tetragonal Bi2Ca2Sr2S (I4/mmm, No. 139), (100)-oriented surface, 7.8-Å-thick slab by r2SCAN → work function 3.15 eV
NbSn2S6 (C2/m), sheet, 1 layer by HSE06+D3(BJ) (remark: doubtful) → work function 5.77 eV